First-principles data

YSc3Hf5Ge8Se24 (space group No. 8) by r2SCAN+D4 → calculated density 5.87 g cm⁻³, formation energy with respect to competing phases 18 meV/atom, electronic density of states at the Fermi level N(EF) 0.13 per eV per atom
Ca7PtGa16Se16S16 (space group No. 3) by r2SCANh → calculated density 4.20 g cm⁻³, formation energy with respect to competing phases 46 meV/atom
SiPN3 (space group No. 9) by DFT-r2SCAN → calculated density 2.99 g cm⁻³, formation energy with respect to competing phases 8 meV/atom, crystal binding energy relative to isolated atoms 5.30 eV per atom
Ti5N4 (space group C2/c) by DFT-r2SCAN → calculated density 5.20 g cm⁻³, crystal binding energy relative to isolated atoms 6.54 eV per atom, electronic density of states at the Fermi level N(EF) 0.361 per eV per atom
Zr2Mo2C3 (space group No. 12) by DFT-r2SCAN → calculated density 7.40 g cm⁻³, formation energy with respect to competing phases 6 meV/atom, crystal binding energy relative to isolated atoms 7.12 eV per atom, electronic density of states at the Fermi level N(EF) 0.43 per eV per atom
ThOsAlH2 (space group No. 194) by DFT-r2SCAN → calculated density 10.91 g cm⁻³, formation energy with respect to competing phases 19 meV/atom, crystal binding energy relative to isolated atoms 4.99 eV per atom, electronic density of states at the Fermi level N(EF) 0.34 per eV per atom
PdB (space group No. 63) by DFT-r2SCAN → calculated density 9.32 g cm⁻³, formation energy with respect to competing phases 190 meV/atom, crystal binding energy relative to isolated atoms 5.15 eV per atom, electronic density of states at the Fermi level N(EF) 0.36 per eV per atom
FeVSi2O6 (space group No. 14) by r2SCAN+U → calculated density 3.91 g cm⁻³, formation energy with respect to competing phases 35 meV/atom
arsenolite (As4O6) (space group Fd-3m) by r2SCAN+rVV10 → calculated density 4.04 g cm⁻³, formation energy with respect to competing phases 8 meV/atom, crystal binding energy relative to isolated atoms 4.20 eV per atom; vs experimental value: density = 3.86 g/cm³ (cubic), cohesive energy = 4.1007 eV per atom (arsenolite, 0 K)
ReBr3 (space group No. 11) by r2SCAN+rVV10 → calculated density 6.00 g cm⁻³, formation energy with respect to competing phases -70 meV/atom, crystal binding energy relative to isolated atoms 3.55 eV per atom; vs experimental value: ReBr3 (monoclinic): density = 6.1 g/cm³ (298 K); ReBr3 (phase not stated): cohesive energy = 3.33 eV per atom (heats of formation)
WO2F2 (space group No. 2) by r2SCAN+rVV10 → calculated density 6.24 g cm⁻³, crystal binding energy relative to isolated atoms 5.78 eV per atom
Sc7As3S6 (space group No. 162) by DFT-r2SCAN → calculated density 3.59 g cm⁻³, crystal binding energy relative to isolated atoms 5.36 eV per atom